## GaAl5P4As2 (space group Cm, No. 8)
PET-OMAD-S+D3(BJ) (machine-learned potential) results
Voigt–Reuss–Hill shear modulus: 38.92 GPa
Young's modulus (Voigt–Reuss–Hill average): 100.8 GPa
Poisson's ratio νH in the Hill approximation: 0.295
calculated Vickers hardness (empirical relation): 5.877 GPa
polycrystalline longitudinal elastic wave velocity vl: 6.460 km s⁻¹
polycrystalline transverse sound velocity: 3.483 km s⁻¹

## Tl2AuI3Br2 (space group P-1)
GGA-PBEsol results
remark: doubtful: the gap is so narrow that the bands may be inverted
me*: 0.10 mₑ

## LaRh2Ga2 (space group P4/nmm, No. 129)
r²SCAN results
volume per atom: 18.8 Å³/atom

## AgNi (space group P4/mmm, No. 123)
GGA-PBEsol results
remark: without LO-TO splitting
highest Γ-point phonon frequency: 242 cm^-1

## NbSnPt2S8 (space group P2/m, No. 10)
LDA results
remark: doubtful: it relaxed to a cell whose proportions differ from the given one's by over 8%
volume per atom: 18.5 Å³/atom

## CdH12TeO9 (space group R3, No. 146), external pressure of 1.5 GPa
HSE results
(V − V0)/V0: -4.962 %

## Mg2ZrMnN4 (space group P2/m, No. 10)
LAK results
net spin moment: 0.38 μB per atom

## FeCoPtNi (space group P2/m)
LDA results
remark: doubtful: it includes the strain energy of another functional's geometry
formation energy: -0.02 eV per atom

## NaF5 (space group I41/amd, No. 141), external pressure of 20 GPa
GW (G0W0@r²SCAN) results
computed band gap: 2.03 eV

## Ba3Ce4O9 (space group R3, No. 146)
GGA-PBEsol results
largest local spin magnetic moment μ_spin: 0.907 Bohr magnetons

## NbPt3 (space group Pm-3m, No. 221), uniaxial [001] strain of +1.5%, laterally clamped
HSE results
computed band gap: 0.00 eV

## HfTa2Ge2 (space group P4/mbm, No. 127), uniaxial strain ∥ [110]: +1%
PET-OMat-S (machine-learned potential) results
volume per atom: 17.5 Å³/atom